DFT results

TaNbNiSi₂ (tantalum niobium nickel silicide) (Cm, No. 8)
functional: DFT-LDA
DOS within ~0.4 eV of EF: 0.323 states/eV per atom

Pd₃Ni₃GeSi₂ (P31m, No. 157), Ga(Si), 1 out of 6
functional: PET-OMat-S (machine-learned potential)
substitution energy E_sub: 0.31 eV

Ti₆ZnBi intermetallic (P6̄m2, No. 187)
functional: r2SCAN meta-GGA
remark: doubtful: the average over energy may be far from the value at the Fermi level itself, and can even change the other way
DOS within ~0.4 eV of EF: 1.094 states/eV per atom

Pt₃Ni₃Ge₄ (platinum nickel germanide) (Amm2, No. 38), V(Ge)⁰ (next to 4 Ni and 4 Pt), 30-atom simulation cell
functional: AM05
DOS within ~0.4 eV of EF: 0.452 states/eV per atom

Mg₂Hg₂ZnS₅ (magnesium mercury zinc sulfide) (Cm, No. 8), Te(S) (next to 2 Hg, 1 Mg and 1 Zn), 1 out of 15
functional: r2SCAN meta-GGA
lattice parameter along the a axis: 13.48 Å
b lattice parameter: 4.056 Å
c lattice constant: 9.982 Å
mean dopant-site bond length (CN = 4): 2.715 Å
relative change in mean atomic volume: 2.425 %

Y₂Cu₆Al intermetallic (P3̄m1, No. 164), Sc(Y), 1 out of 6
functional: r2SCAN meta-GGA
substitution energy E_sub: 0.13 eV

U4O8Br3Cl, sheet
functional: HSE06 hybrid DFT
total magnetic moment per atom: 0.25 Bohr magnetons per atom

rhombohedral lanthanum aluminate (R3̄c, No. 167), C(Al), 1 out of 8
functional: HSE06 hybrid DFT
computed ε(lowest unoccupied) − ε(highest occupied): 2.345 eV
total spin moment ms of the cell: 1 Bohr magnetons
largest local spin magnetic moment μ_spin: 0.251 Bohr magnetons

K2NaInSb2 (Cmce), neutral Sb vacancy (9-fold site), 24-atom cell
functional: vdW-DF-cx
remark: doubtful: the moment doesn't fit the electron count, so bands are partly filled on this k-mesh
total spin moment ms of the cell: 0.652 Bohr magnetons
largest local spin magnetic moment μ_spin: 0.086 Bohr magnetons

HfTi₃C₂As₂ (P3m1, No. 156), (112̄0) face, d_slab = 4.8 Å
functional: HSE06 hybrid DFT
remark: doubtful: it includes the strain energy of another functional's geometry
specific surface energy: 2.16 J m⁻²

NbIr intermetallic, (101)-oriented film, thickness ≈ 9 Å, Mn substituted for the outermost Nb
functional: DFT (PBEsol)
total magnetic moment per atom: 0.81 Bohr magnetons per atom

Sb2AsS2 (C2/m), Ta substituting for Sb (5-fold site), 1 in 12
functional: BEEF-vdW
substitution energy E_sub: -0.56 eV

MnFe₂Pd₃Ni₃ intermetallic (R32, No. 155)
functional: MACE-MPA-0 (machine-learned potential)
transverse wave speed cT in a polycrystalline solid: 2.563 km s⁻¹
ΘD (elastic): 360.6 K

Mo₂RuNiSi₂ (molybdenum ruthenium nickel silicide) (R3m, No. 160), V(Si)⁰ (10-fold site), 24-atom host supercell, chemical potentials taken from the elemental phases
functional: r2SCAN meta-GGA
E_f: 2.69 eV

HfSnSSe₃ (P1, No. 1)
functional: rVV10
lattice parameter along the a axis: 6.627 Å
b lattice parameter: 7.232 Å
c lattice constant: 7.241 Å

Pt₄AgCu₅ intermetallic (P4/mmm, No. 123), (101) face, d_slab = 5.4 Å
functional: r2SCAN meta-GGA
workfunction: 4.87 eV

Hf₂ZrTiSe₈ (hafnium zirconium titanium selenide) (P2, No. 3), 2D form, 2-layer stack
functional: rev-vdW-DF2
electron affinity χ: 5.46 eV

CaAg₃Ga₃ intermetallic (P2₁/m, No. 11), (010) face, d_slab = 4.4 Å
functional: SevenNet-l3i5 (machine-learned potential)
specific surface energy: 0.59 J m⁻²

HfSnPtSe6 (R3), sheet, 3 layers
functional: rVV10
computed VBM–CBM gap: 0.61 eV

Rb₃Na₆SbAs₂O₁₂ (I222, No. 23)
functional: DFT (PBEsol)
remark: doubtful
directional harmonic mean hole mass ⟨1/mh*⟩⁻¹: 4.736 m_0

Zn₅S₃Se₂ (R3m, No. 160), P(S) (site 2 of 3), 11.1% P doping
functional: HSE06 hybrid DFT
computed ε(lowest unoccupied) − ε(highest occupied): 0.000 eV

Sn₂Si₅ (tin silicide) (C2/m, No. 12), V(Sn)⁰ (next to 3 Si and 1 Sn), 42-atom supercell, Sn-rich conditions
functional: r2SCAN+rVV10
remark: doubtful: it includes the strain energy of another functional's geometry
E_f: 3.14 eV

MoPd₈ intermetallic (I4/mmm, No. 139)
functional: optB88-vdW
DOS within ~0.4 eV of EF: 0.978 states/eV per atom

åkermanite-type Sr₂CuSi₂O₇
functional: HSE06 hybrid DFT
computed ε(lowest unoccupied) − ε(highest occupied): 3.704 eV
largest local spin magnetic moment μ_spin: 0.789 Bohr magnetons

KTl intermetallic (P6₃/mmc, No. 194), (101̄0) face, d_slab = 13.9 Å
functional: HSE06 hybrid DFT
remark: doubtful: it includes the strain energy of another functional's geometry
specific surface energy: 0.31 J m⁻²

RuZn₃ intermetallic, (100)-oriented film, thickness ≈ 7 Å, Cd substituted for the outermost Zn
functional: HSE06 hybrid DFT
remark: doubtful
workfunction: 4.16 eV

Ti₃Te₂Se₂ (Pm, No. 6), Br(Se) (site 2 of 4), 12.5% Br doping
functional: DFT-LDA
DOS within ~0.4 eV of EF: 0.611 states/eV per atom

CaCuAs (calcium copper arsenide) (P6̄m2, No. 187), (112̄0) face, d_slab = 4.1 Å
functional: mBEEF
remark: doubtful: it includes the strain energy of another functional's geometry
specific surface energy: 0.93 J m⁻²

hexagonal hafnium diboride, Re(Hf), 1 out of 8
functional: DFT (PBEsol)
substitution energy E_sub: 3.74 eV

CrMo₅Ge₂ (chromium molybdenum germanide) (P4̄m2, No. 115)
functional: SevenNet-l3i5 (machine-learned potential)
volume: 14.8 Å^3/atom

γ-nickel, Sn(Ni), 1 out of 27
functional: PBEsol+DMFT
highest long-lived on-site d-electron moment in the paramagnetic (PM) phase: 0.331 Bohr magnetons
largest unscreened (instantaneous) d-shell local moment: 1.046 Bohr magnetons

LaAu₅Ga₂Sn intermetallic (P4/mmm, No. 123), V(Au)⁰ (8-fold site), 36-atom simulation cell
functional: r2SCAN meta-GGA
DOS within ~0.4 eV of EF: 0.383 states/eV per atom